Simulation summary

harmonic transition-state theory on RPBE//rev-vdW-DF2 predicts that the reaction ring-C5* → CCCCC* on Ru(0001) (ring-C5: a ring of bare carbon atoms) has a log10 k_fwd (s⁻¹) at 200 °C of 9.4, a log10 k_fwd (s⁻¹) at 300 °C of 10.1, a log10 k_fwd (s⁻¹) at 400 °C of 10.6 and a log10(k_rev/s⁻¹) at 300 °C of -4.2.
harmonic transition-state theory on rev-vdW-DF2 gives the reaction BH2Cl* → BH2* + Cl* on Mo(110) (remark: this method missed its lab check on barriers; the saddle has no imaginary mode on a rigid slab) a log10 k_fwd (s⁻¹) at 200 °C of 11.5, a log10 k_fwd (s⁻¹) at 300 °C of 11.8, a log10 k_fwd (s⁻¹) at 400 °C of 12.0, a log10 of the reverse rate constant in s⁻¹ at 300 °C, per site at unit coverages of 3.0 and a common logarithm of the reaction probability per molecule striking the surface from the gas at 300 °C of 0.0.